Simulation summary

Crystal, Symmetry, Theory, Lowest Γ-point phonon frequency excluding acoustic modes (imaginary reported as negative) [cm⁻¹]
TiNb2N, P4/nmm, HSE12s, 76.93